DFT results

With GGA-PBEsol, we obtain for Al on Ta's site at the 1/2⟨111⟩ screw dislocation in Ta (space group Im-3m) (Burgers vector 1/2⟨111⟩, line along ⟨111⟩, one defect per 8.5 Å of line) a distance between Al and its closest neighboring atom in the bulk of 2.85 Å and a Löwdin charge of Al in the bulk of -0.57 e.